DFT results

[r2SCAN+rVV10] (-111)-oriented monoclinic ZrO2 after surface hydroxylation (4.5 × 10¹⁴ OH/cm² in bridging sites), Cl atom (in CH3AlCl; bonded to Al, and to Zr of the surface) of the adsorbed product of the step O-H* + AlMe2Cl → O-AlMeCl* + CH4, 0.75 nm⁻² coverage (remark: the product may have lower forms): d_Cl-Al = 2.23 angstrom, Cl(adsorbate)-Zr(surface) bond distance = 2.79 angstrom, Δz above the uppermost heavy atom of the adsorbate-free surface = 1.4 angstrom